Q: What does DFT-r2SCAN give for a neutral Pd-on-Te antisite (4-fold site) in Pd3Te8 (R-3, no. 148) (33-atom cell, Pd-rich)?
A: The E_f is 0.3 eV.

Task: estimate the BLYP result for a neutral Rh vacancy in CuRhSiS4 (Imma, no. 74) (56-atom cell, from the pure elements).
Answer: E_f 3.5 eV

Task: estimate the DFT-HSE06 result for a neutral Ba vacancy (3-fold site) in Ba9In4 (P-1) (26-atom cell, In-rich) (remark: doubtful: it includes the strain energy of another functional's geometry).
Answer: E_f 0.6 eV

Task: estimate the SG4 result for a neutral Al-on-As antisite (site 5 of 7) in In3Ga3AlAs7 (P1, no. 1) (28-atom cell, from the pure elements) (remark: doubtful: it includes the strain energy of another functional's geometry).
Answer: E_f 2.4 eV

Q: What does rVV10 give for a neutral Mo self-interstitial in TaMoS2Se2 (P3m1, no. 156) (36-atom cell, from the pure elements) (remark: doubtful: the cells may differ in a second way, such as a distortion that only some of them made, so their differences needn't come from the stated change)?
A: The E_f is 2.6 eV.

Task: estimate the DFT-PBEsol result for a neutral Pd self-interstitial in SrPd3Au2 (P6/mmm, no. 191) (36-atom cell, from the pure elements).
Answer: E_f 0.5 eV

Q: What does DFT-r2SCAN give for a neutral Ni-on-Pt antisite in MgPt2Ni (P4/mmm) (32-atom cell, from the pure elements)?
A: The E_f is 1.0 eV.

Q: What does SCAN give for a neutral Se-on-S antisite in ordered Cs2S0.5Se0.5 (R-3m, no. 166) (24-atom cell, from the pure elements) (remark: doubtful: it includes the strain energy of another functional's geometry)?
A: The E_f is -0.1 eV.

Task: estimate the DFT (LDA) result for a neutral Te vacancy (site 4 of 5) in Zn8SeTe7 (Cm) (32-atom cell, from the pure elements) (remark: doubtful: it includes the strain energy of another functional's geometry).
Answer: E_f 3.4 eV

Task: estimate the DFT-HSE06 result for a neutral Ba vacancy in CsBa2Nb3O10 (P4/mmm, no. 123) (32-atom cell, from the pure elements) (remark: doubtful: it includes the strain energy of another functional's geometry).
Answer: E_f 10.2 eV

Task: estimate the DFT-r2SCAN result for a neutral P vacancy in BaPd2PAs (I4/mmm) (30-atom cell, from the pure elements).
Answer: E_f 0.9 eV

Task: estimate the r2SCAN+D3(BJ) result for a neutral O vacancy (site 2 of 3) in double perovskite LiLa2ReO6 (40-atom cell, from the pure elements) (remark: doubtful: it includes the strain energy of another functional's geometry).
Answer: E_f 5.2 eV

Task: estimate the SevenNet-l3i5 (machine-learned potential) result for a neutral P vacancy (site 1 of 3) in Ga6P5Sb (Cm, no. 8) (36-atom cell, from the pure elements).
Answer: E_f 1.7 eV

Q: What does r2SCAN+rVV10 give for a neutral O self-interstitial in Rb4IrO4 (C2/m, no. 12) (36-atom cell, from the pure elements)?
A: The E_f is -0.4 eV.

Task: estimate the DFT-r2SCAN result for a neutral Cu vacancy in PtCu (I4_1/amd, no. 141) (32-atom cell, Pt-rich).
Answer: E_f 1.1 eV

Q: What does DFT-r2SCAN give for a neutral Pt vacancy (site 2 of 2) in Ba2Pt3 (C2/c, no. 15) (30-atom cell, Ba-rich)?
A: The E_f is 0.4 eV.